Calculated properties

With PBEsol on HSE06 geometries, we obtain for C at an interstitial site in 2H-aluminum nitride (charge 0, spin 1, about Cs symmetry, nucleus: Al with 4 N at 1.81 to 1.87 Å, 2.81 Å from the atom with the most spin) (remark: the ground state is unsure; the isotropic part lacks core polarization) an isotropic hyperfine parameter a for ²⁷Al of 44.2 MHz and a b(²⁷Al) = (A∥ − A_iso)/2 of 3.89 MHz. Calculations on In on the Al site in sapphire (alumina) (charge +1, spin 1/2, about C1 symmetry, nucleus: Al with 6 O at 1.85 to 1.97 Å, 3.23 Å from the atom with the most spin) with DD-PBE0 on HSE06 geometries (remark: the isotropic part lacks core polarization) yield an isotropic hyperfine parameter a for ²⁷Al of -7.16 MHz and a b(²⁷Al) = (A∥ − A_iso)/2 of 0.60 MHz. With DFT-HSE06, we obtain for Al on Si's site in Si2N2O [Cmc21] (charge +1, spin 1, about C1 symmetry, nucleus: Al with 1 O at 1.67 Å and 3 N at 1.79 to 1.90 Å, part of the defect, 1.88 Å from the atom with the most spin) (remark: the isotropic part lacks core polarization) an isotropic hyperfine parameter a for ²⁷Al of -23.5 MHz and a b(²⁷Al) = (A∥ − A_iso)/2 of -0.41 MHz.